Calculated properties

| Crystal | Case | Method | Remark | Energy of mixing from BiSbTe3 and BiSbSe3 as such sheets [meV/atom] |
|---|---|---|---|---|
| BiSbTeSe$_{2}$ | atomically thin sheet | WC | doubtful: it includes the strain energy of another functional's geometry | 20.88 |